Calculated properties

formula; symmetry; method; bulk modulus K [GPa]
InPd₄Mn₂Sb; R3̄m, rhombohedral; DFT (r2SCAN); 135
Na₄SiO₄; P1̄, triclinic; DFT (r2SCAN); 65